Computed values

[r²SCAN ΔSCF] a-InGaZnO₄ cooled at a rate of 3 × 10¹² K/s, In atom (with a share of the trapped electrons; neighbours O at 2.21, 2.23, 2.29, 2.33 and 2.60 Å; nearest metal Ga at 2.60 Å; 1.83 Å from the defect) at an O vacancy holding one H (charge -1; as H on metal; the missing O was bonded to 2 In and 1 Ga; nearest metals Ga at 1.5 Å, In at 1.8 Å, In at 2.3 Å, Zn at 3.1 Å and Zn at 3.2 Å) (remark: not checked against measurements; a learned potential made the glass; it may ionize in a larger cell; metals trap two of the electrons, and in HSE06 such forms are almost never as stable as charge +1; without the cell's charged background, about 0.2 eV higher per unit of positive charge): core-electron binding energy shift ΔCEBE of In 3d from the In mean in the defect-free film = -0.33 eV